Simulation summary

N12-SX gives the alpha-cristobalite silicon(IV) oxide(001) surface (10.6 Å thick film) an ionization potential of 9.22 eV. In experiments on SiO2 (amorphous), the ionisation energy is 9.4 eV.
r²SCAN+SOC predicts that an arsenic-for-niobium substitution (As_Nb) (8-fold site) in Mn5Si3-type pentaniobium trisilicide (1-in-20 replacement) has a density of states within about 0.4 eV of the Fermi level of 0.652 states/eV per atom.
HSE06 hybrid DFT predicts that the (010) surface of MgHg4SeTe4 [Imm2] (6.8 Å film) (remark: doubtful: it includes the strain energy of another functional's geometry) has a surface energy of 0.21 J/m2.
DFT (PBEsol) predicts that a gallium-for-platinum substitution (Ga_Pt) (site 2 of 2) in Pt3Fe [P4/mmm, #123] (1-in-24 replacement) has a density of states within about 0.4 eV of the Fermi level of 0.883 states/eV per atom, a net spin moment of the cell of 0.092 μB and a largest spin moment on one atom of 3.295 μB.
HSE06 hybrid DFT predicts that the CoZrGe(010) surface [Pnma, #62] (9.7 Å thick film) has a work function of 4.33 eV.
r2SCAN meta-GGA predicts that the (110) surface of Rb3As2 [C2/c] (6.3 Å film) has a calculated band gap of 0.00 eV.
HSE06 hybrid DFT predicts that W3Mg6O14N [Cm, #8] (closely spaced impurity pair) has a calculated widest gap near the Fermi level of 1.884 eV and a calculated gap between filled and empty levels of 1.884 eV.
EV93 gives a two-dimensional structure of Mo2TiS5Se [Cm, #8] (2 monolayers) (remark: doubtful) an electron affinity of 5.41 eV.
r2SCAN meta-GGA predicts that the (111) surface of ZrCd3 [Pm-3m] (15.0 Å film) has a density of states within about 0.2 eV of the Fermi level of 0.737 states/eV per atom.
vdW-DF-C09 predicts that the (001) surface of Ca2LaCu4Ga2 [C2/m] (16.1 Å film) (remark: doubtful) has a density of states within about 0.2 eV of the Fermi level of 0.706 states/eV per atom.
DFT (PBEsol) gives Hf3MoC3N [Amm2] a reflectance at 589 nm of 43.36 %, a refractive index at 589 nm of 2.416, an extinction coefficient at 589 nm of 2.322, a refractive index at 193 nm of 2.128 and an extinction coefficient at 193 nm of 2.062.
r2SCAN meta-GGA gives a neutral missing magnesium atom (V_Mg) in GaRhMg4 [I4/mcm, #140] (periodic cell with 24 atoms) a density of states within about 0.4 eV of the Fermi level of 0.384 states/eV per atom.
revTPSS gives the AuKTe2(100) surface [P4/mbm, #127] (12.1 Å thick film) an electron affinity of 4.21 eV.
MEAM (force field) predicts that NiFe3 [R-3m, #166] has a volume of 11.6 Å³/atom.
r2SCAN meta-GGA gives Nb substituting for Sn in BaHgSnS4 [Ama2] (1 in 4) a lattice constant a of 10.93 Å, a lattice constant b of 10.85 Å, a lattice constant c of 6.712 Å, a mean distance from the doped site to its 4 nearest neighbours of 2.322 Å and a change in volume per atom of -0.651 %.
r²SCAN+SOC predicts that a neutral niobium-on-tantalum antisite (Nb_Ta) in NbTa6 [R-3, #148] (periodic cell with 35 atoms) has a density of states within about 0.4 eV of the Fermi level of 1.318 states/eV per atom.
DFT (PBEsol) gives a (10-10)-cut slab of In6MgCa2 (slab thickness of about 11 Å, indexed in the ordered cell, In atoms nearest the surface replaced with Ga) a mean distance to the nearest neighbour of 2.955 Å, a height between the outermost atoms of 9.094 Å and a distance from a replaced site to the nearest atom of the rest of the film of 2.725 Å.
r²SCAN+D3(BJ) gives a neutral Se vacancy (site 3 of 3) in Hf2TaS3Se3 [P3m1] (36-atom cell, from the pure elements) a formation energy of 3.95 eV.
r2SCAN meta-GGA predicts that NiCoPdFeMn2 [I4mm, #107] has a magnetic moment of 2.29 μB/atom.
r2SCAN meta-GGA predicts that the In3AsSb2(100) surface [C2/m, #12] (9.1 Å thick film) has a surface energy of 0.32 J/m2.
DFT (PBEsol) gives the NiNbTi(010) surface [Ima2, #46] (9.1 Å thick film) a work function of 3.66 eV.
r2SCAN meta-GGA predicts that Au3Mg4Ge [C2/m, #12] has a volume of 17.7 Å³/atom.
BEEF-vdW predicts that a tin-for-titanium substitution (Sn_Ti) in Ag3Ti3S8 [R-3m, #166] (1-in-6 replacement) has a density of states within about 0.4 eV of the Fermi level of 0.335 states/eV per atom.
r2SCAN meta-GGA gives the MoSi2-type Al2Os(101) surface (8.9 Å thick film) a work function of 4.46 eV.
DFT (PBEsol) gives a (110)-cut slab of Hf4C3N (roughly 11 Å in thickness, corresponding to a {100} face of the cubic parent) a work function of 3.51 eV.
DFT (PBEsol) gives a rhodium-for-cobalt substitution (Rh_Co) (16-fold site) in Co5Hf [F-43m, #216] (1-in-20 replacement) a density of states within about 0.4 eV of the Fermi level of 1.342 states/eV per atom, a spin polarisation near the Fermi level of -65.48 %, a net spin moment of the cell of 25.9 μB and a largest spin moment on one atom of 1.668 μB.
DFT (PBEsol) gives Bi2HgRb2Cs2 [R-3m, #166] (remark: doubtful) a hole mass (harmonic mean over directions) of 1.036 m_e.
HISS gives the AlNiCoTa(110) surface [F-43m, #216] (6.3 Å thick film) (remark: doubtful: it includes the strain energy of another functional's geometry) a surface energy of 2.15 J/m2.
HSEsol predicts that a two-dimensional structure of Po2Bi2S [R-3m, #166] (layer count 1) has an ionization potential of 5.29 eV.
rMS-RPBEl gives an antimony-for-tantalum substitution (Sb_Ta) in MoTaN [P4/nmm, #129] (1-in-8 replacement) (remark: doubtful: it includes the strain energy of another functional's geometry) a substitution energy of 4.62 eV.
BEEF-vdW predicts that the CoIr2Ru3(10-10) surface [P-3m1, #164] (9.2 Å thick film) has a magnetic moment of 0.33 μB/atom.
HSE06 hybrid DFT predicts that Ru12Mo3V [Imm2, #44] (remark: doubtful: it includes the strain energy of another functional's geometry) has an energy of mixing from VRu3 and MoRu3 in the P63/mmc structure of 10.92 meV/atom.